Relaxed structures from a DFT study of trisilylamine adsorbed on bare AlN(10-10)

They can include metastable forms and reference structures, such as a clean host or a free molecule. Learned potentials proposed many of the starting structures, and made any amorphous part.

A slab (Al48H9N49Si3), relaxed in r2SCAN+rVV10 with the first 48 atoms held:
109
Lattice="10.556 0 0 -4.6852 8.7729 0 0 0 30" pbc="T T F"
N 8.3 0.931 5.001
N 0.482 2.393 5
N 3.22 3.856 5
N 5.958 5.318 5
N -1.861 6.78 5
N 0.877 8.242 5
Al 1.306 0.851 5.201
Al 4.044 2.313 5.201
Al 6.782 3.775 5.202
Al -1.037 5.237 5.201
Al 1.701 6.699 5.201
Al 4.439 8.161 5.201
Al 6.656 0.716 5.763
N 3.024 0.928 5.84
Al -1.162 2.178 5.763
N 5.762 2.39 5.841
Al 1.576 3.64 5.763
N -2.057 3.853 5.841
Al 4.313 5.102 5.763
N 0.681 5.315 5.84
Al -3.505 6.564 5.763
N 3.419 6.777 5.84
Al -0.767 8.026 5.763
N -4.399 8.239 5.84
N 6.92 0.221 7.64
N -0.898 1.683 7.64
N 1.84 3.146 7.64
N 4.577 4.608 7.64
N -3.241 6.07 7.64
N -0.503 7.532 7.64
Al -0.009 0.019 7.68
Al 2.728 1.482 7.68
Al 5.466 2.944 7.681
Al -2.352 4.406 7.681
Al 0.386 5.868 7.68
Al 3.123 7.33 7.68
Al 5.277 0.003 8.512
N 1.644 0.218 8.535
Al 8.015 1.465 8.512
N 4.381 1.681 8.535
Al 0.197 2.927 8.512
N 7.119 3.143 8.536
Al 2.934 4.389 8.512
N -0.699 4.605 8.535
Al 5.673 5.851 8.512
N 2.038 6.067 8.535
Al -2.146 7.314 8.512
N 4.777 7.529 8.535
Al 1.361 0.74 10.339
N 8.3 0.951 10.32
N 0.462 2.4 10.317
Al 6.828 3.661 10.328
N 3.209 3.872 10.327
Al -0.975 5.123 10.334
N 5.954 5.352 10.326
Al 1.776 6.602 10.326
N -1.877 6.8 10.331
Al 4.502 8.057 10.34
N 0.861 8.27 10.315
Al 4.095 2.194 10.352
Al 6.644 0.767 11.178
Al -1.178 2.206 11.226
N 5.735 2.424 11.213
Al 1.55 3.643 11.189
N 8.482 3.862 11.169
Al 4.308 5.129 11.187
N 0.699 5.325 11.16
Al -3.511 6.598 11.23
N 3.429 6.809 11.236
Al -0.798 8.062 11.197
N 2.981 0.954 11.253
N -4.416 8.271 11.259
Al 0.023 0.09 13.034
N 6.919 0.206 12.967
N 1.776 3.157 13.027
Al 8.14 4.25 12.98
N 4.598 4.609 13.018
Al 0.546 5.837 12.962
N 7.295 6.003 13.027
N -0.407 7.494 12.965
Al 2.709 1.48 13.108
N -0.898 1.744 13.063
Al 5.484 2.903 13.093
Al 3.102 7.325 13.06
Al 5.214 0.135 13.622
Al 2.886 4.464 13.659
N -0.816 4.839 13.76
Al 5.654 5.899 13.808
Al -1.7 6.544 13.841
Al 7.953 1.502 13.881
N 4.357 1.668 13.861
N 7.11 3.086 13.866
N 2.107 6.035 13.868
N 1.619 0.225 13.961
Al 0.086 3.138 13.994
N 4.784 7.577 13.964
H 8.104 0.579 15.275
H 5.67 5.032 15.432
H -1.73 7.238 15.427
H 0.373 2.844 15.537
Si -2.864 8.4 15.502
Si 4.824 8.218 15.63
H 10.093 0.779 15.909
N 6.426 7.393 16.089
H 2.464 0.473 16.526
H 7.761 5.136 16.602
Si 6.43 5.774 16.567
H 3.896 7.592 16.598
H 5.59 5.446 17.738

A slab (Al48H9N49Si3), relaxed in r2SCAN+rVV10 with the first 48 atoms held:
109
Lattice="10.556 0 0 -4.6852 8.7729 0 0 0 30" pbc="T T F"
N 8.3 0.931 5.001
N 0.482 2.393 5
N 3.22 3.856 5
N 5.958 5.318 5
N -1.861 6.78 5
N 0.877 8.242 5
Al 1.306 0.851 5.201
Al 4.044 2.313 5.201
Al 6.782 3.775 5.202
Al -1.037 5.237 5.201
Al 1.701 6.699 5.201
Al 4.439 8.161 5.201
Al 6.656 0.716 5.763
N 3.024 0.928 5.84
Al -1.162 2.178 5.763
N 5.762 2.39 5.841
Al 1.576 3.64 5.763
N -2.057 3.853 5.841
Al 4.313 5.102 5.763
N 0.681 5.315 5.84
Al -3.505 6.564 5.763
N 3.419 6.777 5.84
Al -0.767 8.026 5.763
N -4.399 8.239 5.84
N 6.92 0.221 7.64
N -0.898 1.683 7.64
N 1.84 3.146 7.64
N 4.577 4.608 7.64
N -3.241 6.07 7.64
N -0.503 7.532 7.64
Al -0.009 0.019 7.68
Al 2.728 1.482 7.68
Al 5.466 2.944 7.681
Al -2.352 4.406 7.681
Al 0.386 5.868 7.68
Al 3.123 7.33 7.68
Al 5.277 0.003 8.512
N 1.644 0.218 8.535
Al 8.015 1.465 8.512
N 4.381 1.681 8.535
Al 0.197 2.927 8.512
N 7.119 3.143 8.536
Al 2.934 4.389 8.512
N -0.699 4.605 8.535
Al 5.673 5.851 8.512
N 2.038 6.067 8.535
Al -2.146 7.314 8.512
N 4.777 7.529 8.535
Al 1.366 0.742 10.345
N 8.297 0.956 10.32
Al 4.105 2.202 10.339
N 0.464 2.41 10.32
Al 6.842 3.666 10.325
N 3.207 3.878 10.328
Al -0.98 5.126 10.324
N 5.953 5.34 10.325
Al 1.759 6.587 10.339
N -1.877 6.796 10.325
Al 4.496 8.051 10.345
N 0.865 8.265 10.327
Al 6.666 0.742 11.199
N 3.015 0.965 11.214
Al -1.161 2.176 11.238
N 5.77 2.419 11.213
Al 1.548 3.646 11.2
N -2.06 3.859 11.208
Al 4.294 5.15 11.183
N 0.652 5.323 11.213
Al -3.535 6.621 11.199
N 3.394 6.804 11.213
Al -0.797 8.069 11.183
N -4.421 8.28 11.214
N 6.939 0.225 13.014
Al 5.434 2.894 13.013
N 1.825 3.131 13.018
Al -2.338 4.381 12.953
N 4.593 4.582 13.009
Al 0.444 5.867 13.012
N -3.221 6.031 13.013
N -0.491 7.504 13.009
Al -0.001 0.004 13.098
Al 2.736 1.451 13.094
N -0.911 1.709 13.059
Al 3.144 7.307 13.092
Al 5.23 0.114 13.647
Al 2.869 4.491 13.647
N 1.656 0.194 13.831
Al 5.621 5.949 13.756
Al -2.198 7.409 13.759
N 4.789 7.506 13.83
N 4.403 1.665 13.852
N 7.118 3.166 13.911
N -0.718 4.619 13.91
N 2.04 6.041 13.85
Al 8.039 1.407 13.985
Al 0.23 2.876 13.988
H 6.055 5.049 15.365
H -1.701 6.552 15.354
Si 6.881 3.717 15.514
Si -1.035 5.13 15.515
H 8.038 1.177 15.569
H 0.414 2.751 15.577
N -2.239 4.211 16.328
H 6.027 2.918 16.409
H 0.113 5.43 16.382
H 8.71 2.176 18.009
Si 8.565 3.646 17.974
H -0.774 4.307 18.493
H 7.397 4.042 18.798

A slab (Al48H9N49Si3), relaxed in r2SCAN+rVV10 with the first 48 atoms held:
109
Lattice="10.556 0 0 -4.6852 8.7729 0 0 0 30" pbc="T T F"
N 8.3 0.931 5.001
N 0.482 2.393 5
N 3.22 3.856 5
N 5.958 5.318 5
N -1.861 6.78 5
N 0.877 8.242 5
Al 1.306 0.851 5.201
Al 4.044 2.313 5.201
Al 6.782 3.775 5.202
Al -1.037 5.237 5.201
Al 1.701 6.699 5.201
Al 4.439 8.161 5.201
Al 6.656 0.716 5.763
N 3.024 0.928 5.84
Al -1.162 2.178 5.763
N 5.762 2.39 5.841
Al 1.576 3.64 5.763
N -2.057 3.853 5.841
Al 4.313 5.102 5.763
N 0.681 5.315 5.84
Al -3.505 6.564 5.763
N 3.419 6.777 5.84
Al -0.767 8.026 5.763
N -4.399 8.239 5.84
N 6.92 0.221 7.64
N -0.898 1.683 7.64
N 1.84 3.146 7.64
N 4.577 4.608 7.64
N -3.241 6.07 7.64
N -0.503 7.532 7.64
Al -0.009 0.019 7.68
Al 2.728 1.482 7.68
Al 5.466 2.944 7.681
Al -2.352 4.406 7.681
Al 0.386 5.868 7.68
Al 3.123 7.33 7.68
Al 5.277 0.003 8.512
N 1.644 0.218 8.535
Al 8.015 1.465 8.512
N 4.381 1.681 8.535
Al 0.197 2.927 8.512
N 7.119 3.143 8.536
Al 2.934 4.389 8.512
N -0.699 4.605 8.535
Al 5.673 5.851 8.512
N 2.038 6.067 8.535
Al -2.146 7.314 8.512
N 4.777 7.529 8.535
Al 1.364 0.738 10.339
N 8.284 0.948 10.325
Al 4.101 2.203 10.345
N 0.471 2.417 10.328
Al 6.841 3.666 10.346
N 3.216 3.88 10.32
Al -0.975 5.127 10.339
N 5.939 5.334 10.32
Al 1.761 6.59 10.324
N -1.874 6.803 10.327
Al 4.496 8.05 10.324
N 0.872 8.265 10.325
Al 6.625 0.773 11.199
N 2.998 0.956 11.214
Al 9.364 2.221 11.183
N 5.739 2.431 11.214
Al 1.586 3.666 11.2
N -2.065 3.889 11.213
Al 4.314 5.101 11.238
N 0.69 5.343 11.213
Al 7.023 6.571 11.199
N 3.415 6.783 11.207
Al -0.787 8.075 11.183
N 6.128 8.248 11.213
Al 0.049 0.019 13.013
N 6.941 0.184 13.013
N 9.67 1.656 13.009
N 1.859 3.15 13.017
Al 0.354 5.819 13.012
N 7.301 6.056 13.014
Al 3.136 7.305 12.952
N -0.487 7.506 13.008
Al 2.749 1.458 13.094
Al 5.473 2.928 13.098
Al 8.212 4.377 13.092
N 4.563 4.633 13.06
Al 0.149 3.039 13.647
Al -2.212 7.415 13.647
Al 5.227 0.1 13.759
Al 7.962 1.562 13.756
N 4.394 1.657 13.831
N 7.131 3.12 13.83
N 1.644 0.192 13.852
N -0.678 4.59 13.85
N 2.037 6.091 13.91
N 4.758 7.543 13.911
Al 2.958 4.334 13.988
Al 5.707 5.799 13.985
H 8.471 0.703 15.364
H 0.975 7.982 15.354
Si 1.788 6.639 15.515
Si 4.431 8.047 15.514
H 2.961 4.111 15.577
H 5.899 5.672 15.569
N 3.22 7.131 16.328
H 0.901 5.851 16.381
H 5.569 8.312 16.41
H 4.718 5.723 18.025
Si 3.547 6.624 17.978
H 2.336 5.94 18.482
H 3.82 7.822 18.807

A slab (Al48H9N49Si3), relaxed in r2SCAN+rVV10 with the first 48 atoms held:
109
Lattice="10.556 0 0 -4.6852 8.7729 0 0 0 30" pbc="T T F"
N 8.3 0.931 5.001
N 0.482 2.393 5
N 3.22 3.856 5
N 5.958 5.318 5
N -1.861 6.78 5
N 0.877 8.242 5
Al 1.306 0.851 5.201
Al 4.044 2.313 5.201
Al 6.782 3.775 5.202
Al -1.037 5.237 5.201
Al 1.701 6.699 5.201
Al 4.439 8.161 5.201
Al 6.656 0.716 5.763
N 3.024 0.928 5.84
Al -1.162 2.178 5.763
N 5.762 2.39 5.841
Al 1.576 3.64 5.763
N -2.057 3.853 5.841
Al 4.313 5.102 5.763
N 0.681 5.315 5.84
Al -3.505 6.564 5.763
N 3.419 6.777 5.84
Al -0.767 8.026 5.763
N -4.399 8.239 5.84
N 6.92 0.221 7.64
N -0.898 1.683 7.64
N 1.84 3.146 7.64
N 4.577 4.608 7.64
N -3.241 6.07 7.64
N -0.503 7.532 7.64
Al -0.009 0.019 7.68
Al 2.728 1.482 7.68
Al 5.466 2.944 7.681
Al -2.352 4.406 7.681
Al 0.386 5.868 7.68
Al 3.123 7.33 7.68
Al 5.277 0.003 8.512
N 1.644 0.218 8.535
Al 8.015 1.465 8.512
N 4.381 1.681 8.535
Al 0.197 2.927 8.512
N 7.119 3.143 8.536
Al 2.934 4.389 8.512
N -0.699 4.605 8.535
Al 5.673 5.851 8.512
N 2.038 6.067 8.535
Al -2.146 7.314 8.512
N 4.777 7.529 8.535
Al 1.367 0.741 10.324
N 8.287 0.954 10.328
Al 4.101 2.202 10.324
N 0.477 2.416 10.325
Al 6.839 3.662 10.34
N 3.203 3.872 10.325
Al -0.979 5.127 10.345
N 5.946 5.341 10.327
Al 1.761 6.59 10.345
N -1.864 6.805 10.32
Al 4.5 8.05 10.339
N 0.859 8.258 10.32
Al 6.628 0.721 11.2
N 3.02 0.935 11.208
Al -1.181 2.226 11.183
N 5.733 2.398 11.213
Al 1.545 3.697 11.199
N 8.474 3.88 11.213
Al 4.284 5.145 11.183
N 0.659 5.355 11.214
Al -3.495 6.59 11.199
N 3.41 6.813 11.213
Al -0.766 8.025 11.238
N -4.39 8.268 11.213
N 6.906 0.207 13.017
Al 2.742 1.457 12.953
N -0.882 1.657 13.009
Al 5.524 2.943 13.012
N 1.86 3.107 13.013
N 4.59 4.58 13.009
N -3.221 6.073 13.014
Al 5.829 8.743 13.013
Al -2.332 4.383 13.093
Al 0.395 5.853 13.098
Al 3.131 7.3 13.094
N -0.516 7.557 13.059
Al 7.949 1.567 13.647
Al 5.625 5.963 13.647
Al 0.146 3.025 13.756
Al 2.883 4.485 13.76
N -0.686 4.581 13.83
N 2.052 6.043 13.831
N 1.643 0.241 13.911
N 4.363 1.694 13.91
N 7.12 3.116 13.85
N 4.798 7.513 13.852
Al -2.121 7.256 13.985
Al 0.625 8.725 13.988
H 0.579 2.124 15.365
H 3.381 3.628 15.354
Si 1.405 0.793 15.514
Si 4.045 2.205 15.515
H -2.121 7.024 15.568
H 0.81 8.599 15.577
N 2.841 1.287 16.328
H 5.194 2.505 16.382
H -4.133 8.767 16.41
Si 3.084 0.726 17.976
H -1.502 8.025 18.018
H 4.326 1.352 18.48
H 1.938 1.163 18.809

A slab (Al48H9N49Si3), relaxed in r2SCAN+rVV10 with the first 48 atoms held:
109
Lattice="10.556 0 0 -4.6852 8.7729 0 0 0 30" pbc="T T F"
N 8.3 0.931 5.001
N 0.482 2.393 5
N 3.22 3.856 5
N 5.958 5.318 5
N -1.861 6.78 5
N 0.877 8.242 5
Al 1.306 0.851 5.201
Al 4.044 2.313 5.201
Al 6.782 3.775 5.202
Al -1.037 5.237 5.201
Al 1.701 6.699 5.201
Al 4.439 8.161 5.201
Al 6.656 0.716 5.763
N 3.024 0.928 5.84
Al -1.162 2.178 5.763
N 5.762 2.39 5.841
Al 1.576 3.64 5.763
N -2.057 3.853 5.841
Al 4.313 5.102 5.763
N 0.681 5.315 5.84
Al -3.505 6.564 5.763
N 3.419 6.777 5.84
Al -0.767 8.026 5.763
N -4.399 8.239 5.84
N 6.92 0.221 7.64
N -0.898 1.683 7.64
N 1.84 3.146 7.64
N 4.577 4.608 7.64
N -3.241 6.07 7.64
N -0.503 7.532 7.64
Al -0.009 0.019 7.68
Al 2.728 1.482 7.68
Al 5.466 2.944 7.681
Al -2.352 4.406 7.681
Al 0.386 5.868 7.68
Al 3.123 7.33 7.68
Al 5.277 0.003 8.512
N 1.644 0.218 8.535
Al 8.015 1.465 8.512
N 4.381 1.681 8.535
Al 0.197 2.927 8.512
N 7.119 3.143 8.536
Al 2.934 4.389 8.512
N -0.699 4.605 8.535
Al 5.673 5.851 8.512
N 2.038 6.067 8.535
Al -2.146 7.314 8.512
N 4.777 7.529 8.535
Al 1.365 0.741 10.345
N 8.297 0.956 10.32
Al 4.105 2.202 10.339
N 0.464 2.41 10.32
Al 6.842 3.666 10.324
N 3.207 3.878 10.328
Al -0.98 5.126 10.324
N 5.953 5.34 10.325
Al 1.759 6.587 10.339
N -1.877 6.796 10.325
Al 4.497 8.051 10.345
N 0.865 8.265 10.328
Al 6.666 0.742 11.2
N 3.015 0.964 11.213
Al -1.161 2.176 11.238
N 5.77 2.419 11.213
Al 1.548 3.646 11.199
N -2.06 3.859 11.207
Al 4.294 5.15 11.183
N 0.652 5.323 11.213
Al -3.535 6.621 11.198
N 3.394 6.804 11.213
Al -0.796 8.069 11.183
N -4.421 8.28 11.214
N 6.94 0.225 13.016
Al 5.434 2.895 13.013
N 1.826 3.131 13.015
Al -2.339 4.381 12.952
N 4.594 4.582 13.009
Al 0.444 5.867 13.013
N -3.22 6.032 13.012
N -0.491 7.504 13.01
Al -0.001 0.003 13.098
Al 2.736 1.451 13.093
N -0.911 1.708 13.06
Al 3.144 7.307 13.093
Al 5.229 0.114 13.648
Al 2.869 4.491 13.647
N 1.656 0.194 13.831
Al 5.623 5.948 13.758
Al -2.199 7.409 13.758
N 4.79 7.505 13.831
N 4.403 1.665 13.851
N 7.118 3.166 13.909
N -0.718 4.618 13.909
N 2.04 6.04 13.851
Al 8.039 1.41 13.986
Al 0.23 2.876 13.985
H 6.068 5.058 15.36
H -1.703 6.543 15.362
Si 6.877 3.713 15.515
Si -1.04 5.122 15.515
H 8.038 1.187 15.574
H 0.419 2.753 15.572
N 8.314 4.195 16.329
H 5.995 2.921 16.385
H 0.105 5.404 16.393
H -1.104 2.359 17.922
Si -1.91 3.597 17.95
H 7.346 3.345 18.61
H -1.177 4.654 18.685

A slab (Al48H9N49Si3), relaxed in r2SCAN+rVV10 with the first 48 atoms held:
109
Lattice="10.556 0 0 -4.6852 8.7729 0 0 0 30" pbc="T T F"
N 8.3 0.931 5.001
N 0.482 2.393 5
N 3.22 3.856 5
N 5.958 5.318 5
N -1.861 6.78 5
N 0.877 8.242 5
Al 1.306 0.851 5.201
Al 4.044 2.313 5.201
Al 6.782 3.775 5.202
Al -1.037 5.237 5.201
Al 1.701 6.699 5.201
Al 4.439 8.161 5.201
Al 6.656 0.716 5.763
N 3.024 0.928 5.84
Al -1.162 2.178 5.763
N 5.762 2.39 5.841
Al 1.576 3.64 5.763
N -2.057 3.853 5.841
Al 4.313 5.102 5.763
N 0.681 5.315 5.84
Al -3.505 6.564 5.763
N 3.419 6.777 5.84
Al -0.767 8.026 5.763
N -4.399 8.239 5.84
N 6.92 0.221 7.64
N -0.898 1.683 7.64
N 1.84 3.146 7.64
N 4.577 4.608 7.64
N -3.241 6.07 7.64
N -0.503 7.532 7.64
Al -0.009 0.019 7.68
Al 2.728 1.482 7.68
Al 5.466 2.944 7.681
Al -2.352 4.406 7.681
Al 0.386 5.868 7.68
Al 3.123 7.33 7.68
Al 5.277 0.003 8.512
N 1.644 0.218 8.535
Al 8.015 1.465 8.512
N 4.381 1.681 8.535
Al 0.197 2.927 8.512
N 7.119 3.143 8.536
Al 2.934 4.389 8.512
N -0.699 4.605 8.535
Al 5.673 5.851 8.512
N 2.038 6.067 8.535
Al -2.146 7.314 8.512
N 4.777 7.529 8.535
Al 1.352 0.737 10.327
N 8.29 0.948 10.327
Al 4.105 2.199 10.334
N 0.478 2.428 10.326
Al 6.857 3.678 10.327
N 3.203 3.875 10.331
Al -0.974 5.133 10.34
N 5.941 5.345 10.315
Al 1.756 6.589 10.339
N -1.861 6.8 10.32
N 0.857 8.248 10.317
Al 4.49 8.043 10.351
Al 6.63 0.719 11.189
N 3.006 0.938 11.169
Al -1.168 2.205 11.187
N 5.779 2.401 11.16
Al 1.569 3.674 11.23
N -2.046 3.885 11.236
Al 4.282 5.137 11.197
Al -3.517 6.615 11.178
Al -0.783 8.055 11.226
N 6.13 8.272 11.213
N 0.665 5.346 11.259
N 3.376 6.802 11.252
N 6.856 0.233 13.027
Al 2.664 1.326 12.98
N -0.878 1.685 13.019
Al 5.626 2.913 12.962
N 1.819 3.078 13.027
N 4.673 4.569 12.965
Al 0.417 5.939 13.034
N 7.314 6.055 12.967
Al 8.182 4.4 13.06
Al 3.104 7.328 13.108
N -0.503 7.593 13.062
Al 5.879 8.752 13.093
Al 5.608 5.984 13.622
Al 7.966 1.54 13.659
N 4.264 1.914 13.76
Al 0.178 2.975 13.808
Al 3.38 3.619 13.842
N 1.634 0.161 13.866
N 7.187 3.111 13.868
Al -2.208 7.351 13.881
N 4.752 7.516 13.861
Al 5.167 0.214 13.994
N -0.692 4.653 13.964
N 2.013 6.074 13.962
H -2.059 6.426 15.274
H 0.191 2.11 15.432
H 3.348 4.312 15.427
Si 2.216 5.476 15.502
H 0.768 8.691 15.537
Si -0.653 5.295 15.63
H -0.07 6.628 15.914
N 0.949 4.471 16.091
H 2.861 6.321 16.526
H 2.28 2.211 16.606
Si 0.95 2.853 16.568
H -1.582 4.666 16.596
H 0.108 2.525 17.737
